DFT results

1. L10 FeNi, (001) biaxial strain, ε = -2%: r2SCAN density of electronic states g(E) within roughly 0.2 eV on either side of the Fermi level 0.528 states/eV per atom, Fermi-surface average of vF 5.719 10⁵ m/s, spin polarisation in the vicinity of the Fermi level -48.58 %, maximum spin magnetic moment on a single atom 2.803 μ_B [experimental value: unstrained Fe0.5Ni0.5 (alloy, Fm-3m): ordered moment = 2.54 μB (single crystal, for Fe, 300 K, disordered, neutron scattering)]
2. Co3Ge2Se2 (space group R-3m), -2.4% uniaxial strain along [0001]: PET-OMat-S (machine-learned potential) strain energy 3.462 meV per atom, tension-positive uniaxial stress -3.369 GPa
3. Cu6GaBi (space group P-6m2, hexagonal): AM05 density of electronic states g(E) within roughly 0.2 eV on either side of the Fermi level 0.304 states/eV per atom
4. SbNbS4 (space group P-6m2): LDA atomic volume 19 Å3/atom
5. YRu2P2 (space group I4/mmm, tetragonal), ε_[001] = +1%, uniaxial: PBE density of electronic states g(E) within roughly 0.2 eV on either side of the Fermi level 0.380 states/eV per atom, strain energy 0.900 meV per atom, tension-positive uniaxial stress 1.827 GPa
6. PtNi3GeSi3 (space group Pm), +1% uniaxial strain along [100]: PBEsol atomic volume 13 Å3/atom
7. LaYCO (space group R3m, rhombohedral): MACE-MPA-0 (machine-learned potential) Voigt–Reuss–Hill shear modulus 69.13 GPa, modulus of elasticity (Hill average) 176.2 GPa, second-order elastic constant C11 222.1 GPa, second-order elastic constant C12 85.21 GPa, second-order elastic constant C13 83.79 GPa, second-order elastic constant C33 220.5 GPa
8. AuCrS2 (space group R-3m, rhombohedral): PBEsol (remark: not the ground state) Fermi-surface average of vF 2.955 10⁵ m/s, second-order elastic constant C11 119.4 GPa, second-order elastic constant C12 92.61 GPa, second-order elastic constant C13 99.76 GPa, second-order elastic constant C33 128.2 GPa, second-order elastic constant C44 -102.8 GPa
9. L12 NbCo3, 7.5 GPa: LDA density of electronic states g(E) within roughly 0.2 eV on either side of the Fermi level 0.958 states/eV per atom, Fermi-surface average of vF 2.749 10⁵ m/s
10. FePt2Cu (space group Pmmm, orthorhombic), ε = +2% along [010], all other strain components zero: PBE magnetic moment per atom 0.0 Bohr magnetons per atom
11. SnCdS2 (space group Cm, monoclinic): PBE+D3(BJ) (remark: doubtful) average high-frequency dielectric constant 14.70, direction-averaged n(0) 3.834
12. Bi2RuVO6 (space group P4/mmm, tetragonal), 8 GPa: SevenNet-l3i5 (machine-learned potential) atomic volume 12 Å3/atom
13. HgZnSiSe2S2 (space group P-4), +3% biaxial strain in the (110) plane: PBEsol lattice parameter c 11.67 Å, crystal density 5.137 g/cm³, ⟨dNN⟩ 2.305 Å, shortest bond length from Se to its first coordination sphere 2.299 Å, d_max from Se to its first coordination shell 2.671 Å, strain perpendicular to the (110) plane -1.270 %
14. Sc2InN3 (space group I4/mmm, tetragonal): HSEsol calculated lowest direct bandgap 1.575 eV
15. GaS, sheet, -0.8% uniaxial strain along a shortest lattice vector: PBEsol calculated lowest direct bandgap 2.728 eV
16. ScPb2TaO6 (space group Amm2, orthorhombic), (100) biaxial strain, ε = +4.5%: SevenNet-0+D3(BJ) (machine-learned potential) atomic volume 15 Å3/atom